Calculations on HfMoS4 (space group Pm) with rVV10 yield a formation energy of -1.11 eV per atom.
Calculations on LiBaInSb2 (space group I-4m2) with LDA yield a formation energy of -0.70 eV per atom.
Calculations on BeMg3SeTe2S (space group Cm) with PET-OMat-S (machine-learned potential) yield a formation energy of -0.84 eV per atom.
With MS-PBEl, we obtain for In3AlGa2P5Bi (space group Cm) (remark: doubtful: it includes the strain energy of another functional's geometry) a formation energy of -0.23 eV per atom.
Calculations on LiBaSrO6I (space group R3) with MACE-MPA-0 (machine-learned potential) yield a formation energy of -2.01 eV per atom.
With PET-OMAD-S+D3(BJ) (machine-learned potential), we obtain for BiSb3Se4Te2 (space group Cm) a formation energy of -0.24 eV per atom.
Calculations on Lu2Ni2Te (space group P-6m2) with GGA-PBEsol yield a formation energy of -0.74 eV per atom.
Calculations on Cd4MgHgSe5Te (space group Cm) with AM05 (remark: doubtful: it includes the strain energy of another functional's geometry) yield a formation energy of -0.56 eV per atom.
With GGA-PBEsol, we obtain for Ru3As2 (space group P-3m1) a formation energy of -0.08 eV per atom.
With GGA-PBEsol, we obtain for KNa2H3F6 (space group C2/m) a formation energy of -2.29 eV per atom.
Calculations on ordered PtS0.6SeTe0.4 (space group P3m1) with rVV10 yield a formation energy of -0.35 eV per atom.
With HSE, we obtain for Li3InMn4Sn4 (space group I4mm) a formation energy of -0.12 eV per atom.